Calculated properties

Q: What does HSE06 give for SrCaRuH6 (F-43m)?
A: The calculated band gap is 3.78 eV.

Task: estimate the r2SCAN+rVV10 result for ordered CrSeI₀.₅Br₀.₅ (P3m1).
Answer: calculated band gap 0.55 eV

Q: What does r2SCAN+rVV10 give for NbSn2Bi (Pbcm)?
A: The calculated band gap is 0.00 eV.

Task: estimate the r2SCAN result for L12-ordered CoNi₃.
Answer: calculated band gap 0.00 eV

Q: What does r2SCAN give for LaCr2B3 (P-3m1)?
A: The calculated band gap is 0.53 eV.

Task: estimate the HSEsol result for As2 Ba1 Cd1 (Imm2).
Answer: calculated band gap 0.20 eV

Task: estimate the r2SCAN+U result for Mo5Re3O24 (P1).
Answer: calculated band gap 0.00 eV

Q: What does r2SCAN give for Se5 Sn2 Sr1 (C2/m)?
A: The calculated band gap is 0.29 eV.

Task: estimate the HSE06 result for Mo3 Na1 Se3 (P6₃/m).
Answer: calculated band gap 0.40 eV

Q: What does HSE06 give for Ba1 N1 S4 V3 (P2₁)?
A: The calculated band gap is 0.89 eV.

Task: estimate the r2SCAN+rVV10 result for Cd1 Cu3 S5 Sb1 (Pm).
Answer: calculated band gap 0.00 eV

Q: What does r2SCAN give for C3 P1 Y5 (Pbam)?
A: The calculated band gap is 0.00 eV.